{"formula": "V_O + 2 H near the a-Al₂O₃/a-SiO₂ interface", "case": "1.2 Å into the a-Al₂O₃ from interface 1", "xc": "TASK", "remark": "one site in one model; a metastable level in HSE06; the defect moves or rebonds away from this site; a nearby site is lower; a lower state of another sort isn't counted; the same calculation in HSE06 missed its lab check", "transition level above valence band of amorphous Al2O3 (+1/0) [eV]": 1.38}